Compound, Symmetry, Method, Result
KBeAmF6, "P21/m, no. 11", DFT (r2SCAN), hull distance 10 meV/atom; atomisation energy per atom 5.02 eV/atom; density ρ 5.30 g/cc; DFT+SOC formation energy -3.675 eV/atom
La2Al3Ge4, Cmce, DFT (r2SCAN), imaginary part of the dielectric constant due to interband transitions at 0.5 eV 37; imaginary part of the dielectric constant due to interband transitions at 0.75 eV 32; imaginary part of the dielectric constant due to interband transitions at 1 eV 41; imaginary part of the dielectric constant due to interband transitions at 1.25 eV 44; imaginary part of the dielectric constant due to interband transitions at 1.5 eV 41; imaginary part of the dielectric constant due to interband transitions at 2 eV 33
C6H11N7O4, P-1, r2SCAN+rVV10, elastic constant C44 16.3 GPa; elastic constant C55 3.7 GPa; elastic constant C66 5.6 GPa; elastic constant C14 -2.2 GPa; elastic constant C15 0.1 GPa; elastic constant C16 1.3 GPa
La5AuSe4, "Immm, no. 71", r2SCAN+rVV10, imaginary part of the dielectric constant due to interband transitions at 3 eV 3.3; imaginary part of the dielectric constant due to interband transitions at 5 eV 6.6
CsTbCdTe3, "Cmcm, no. 63", r2SCAN+rVV10, electron DOS mass m_de 0.84 m₀; effective conduction band density of states (300 K) 1.9e+19 cm⁻³; ΔE to next CB 0.16 eV; effective mass of a hole (m*_h) 0.49 m₀; hole DOS effective mass 0.73 m₀; effective density of states at the valence band edge at 300 K 1.6e+19 cm⁻³
PbGe(PO4)2, C2/c, r2SCAN + spin-orbit coupling, r2SCAN band gap with spin-orbit coupling 4.44 eV
SrHg2, P6/mmm, DFT (r2SCAN), imaginary part of the dielectric constant due to interband transitions at 0.5 eV 52; imaginary part of the dielectric constant due to interband transitions at 0.75 eV 25; imaginary part of the dielectric constant due to interband transitions at 1 eV 22; imaginary part of the dielectric constant due to interband transitions at 1.25 eV 21; imaginary part of the dielectric constant due to interband transitions at 1.5 eV 21; imaginary part of the dielectric constant due to interband transitions at 2 eV 13
FrZnCrF6, "Imma, no. 74", r2SCAN+U, largest local spin moment inside an integration sphere 2.40 Bohr magnetons; mean spin splitting ⟨ΔE_s⟩ of the filled bands (topmost 1 eV) 0.024 eV; splitting between spin-up and spin-down bands averaged over the bottom 1 eV of empty states 0.012 eV; energy by which the best altermagnetic configuration is favored over the best non-altermagnetic one -0.1 meV per magnetic atom